Simulation summary

We ran ωB97M-V/SMD//B3LYP-D4 on the aqueous cleavage of the Ge-Sn bond of Ge(OH)3-SnH3 (a cluster model of GeSn) by OH⁻ (3 further explicit waters, etchant at 1 mol/L, associative path) (remark: this method missed its lab check; the change with temperature is unreliable) and found that its Gibbs energy barrier at 80 °C (largest rise from the reactants or any minimum reached first) is 87.3 kJ/mol and its log10 of the Eyring rate per bond in s⁻¹ (80 °C, 1 mol/L of etchant) is 0.0.

When H3PO4-induced Si–O bond scission in Si(CH3)2(OH)–OH (low-k OSG cluster model) in water (reactants plus 3 explicit H2O, etchant conc. 1 M, direct non-adduct route) is calculated with ωB97M-V/SMD//B3LYP-D4 (remark: this method missed its lab check; the change with temperature is unreliable), the Gibbs energy barrier at 80 °C (largest rise from the reactants or any minimum reached first) is 101.4 kJ/mol, the log10 of the Eyring rate per bond in s⁻¹ (80 °C, 1 mol/L of etchant) is -2.1, the Gibbs energy barrier at 160 °C (largest rise from the reactants or any minimum reached first) is 117.9 kJ/mol and the log10 of the Eyring rate per bond in s⁻¹ (160 °C, 1 mol/L of etchant) is -1.3.

When the aqueous cleavage of the Ge-Te bond of GeH2(OH)-TeGeH3 (a cluster model of GeTe) by acid hydrolysis with H3O⁺ (3 further explicit waters, etchant at 1 mol/L, direct path with no adduct) is calculated with ωB97M-V/SMD//B3LYP-D4 (remark: this method missed its lab check; the change with temperature is unreliable; probably too high, as the hydronium must stay beside the bond), the Gibbs energy barrier at 80 °C (largest rise from the reactants or any minimum reached first) is 118.0 kJ/mol, the log10 of the Eyring rate per bond in s⁻¹ (80 °C, 1 mol/L of etchant) is -4.6, the Gibbs energy barrier at 160 °C (largest rise from the reactants or any minimum reached first) is 134.7 kJ/mol and the log10 of the Eyring rate per bond in s⁻¹ (160 °C, 1 mol/L of etchant) is -3.3.

When the Sn–O bond-breaking step in the wet etching of SnO2 (modeled by the Sn(OH)3-OSn(OH)3 cluster) by aqueous HO2⁻ with retention of the etchant's O–O bond (3 added explicit waters, c(etchant) = 1 mol/L, via initial addition of the new group to the metal) is calculated with ωB97M-V/SMD//B3LYP-D4 (remark: this method missed its lab check; the change with temperature is unreliable; the metal has fewer neighbors than in many solids, so may react far more easily than its film; the metal may hold too few waters; ωB97M-V's barriers on metals are below measured ones; forms with a further bridge, which can be much lower, were left out), the Gibbs energy barrier at 80 °C (largest rise from the reactants or any minimum reached first) is 38.1 kJ/mol and the log10 of the Eyring rate per bond in s⁻¹ (80 °C, 1 mol/L of etchant) is 7.2.